- NiAuSn8 [C222, #21]: LDA lattice constant a 6.336 Å, lattice constant b 11.34 Å, lattice constant c 6.365 Å, density 8.753 g/cm³, mean distance to the nearest neighbour 2.687 Å